Calculated properties

With MS2, we obtain for Sr2ZrRuO6 in P4/mbm (remark: doubtful: it includes the strain energy of another functional's geometry) an energy relative to the I4/m order of 34.27 meV/atom.
Calculations on Sr₂HfSnO₆ (strontium hafnium tin oxide) in #127 with PBE (remark: doubtful: it includes the strain energy of another functional's geometry) yield an energy relative to the I4/m order of 6.431 meV/atom.
With PBE0, we obtain for Sr₂MgWO₆ (strontium magnesium tungstate) in #127 (remark: doubtful: it includes the strain energy of another functional's geometry) an energy relative to the I4/m order of 197.0 meV/atom.
Calculations on Sr2HfZrO6 in P4/mcc with PBE yield an energy relative to the I4/m order of 0.104 meV/atom.
With optB88-vdW, we obtain for Sr₂TiSnO₆ (strontium titanium tin oxide) in #124 an energy relative to the I4/m order of 7.746 meV/atom.
With LAK, we obtain for Sr₂ZrSnO₆ (strontium zirconium tin oxide) in #124 (remark: doubtful: it includes the strain energy of another functional's geometry) an energy relative to the I4/m order of 7.605 meV/atom.
With SCAN, we obtain for Ba₂ZrSnO₆ (barium zirconium tin oxide) in #123 (P4/mmm-ordered, unlike-pair fraction 67%) (remark: doubtful: it includes the strain energy of another functional's geometry) an energy relative to the I4/m order of 7.620 meV/atom.
With PBEsol, we obtain for Sr₂ZrTiO₆ (strontium zirconium titanium oxide) in #127 an energy relative to the I4/m order of 2.438 meV/atom.